| Formula | Symmetry | Method | Energy separation between the two highest valence bands [eV] |
|---|---|---|---|
| SrGaO(BO3) | Pccn | DFT (r2SCAN) | 0.00 |
| KGaSiO4 | P31c, #159 | DFT (r2SCAN) | 0.00 |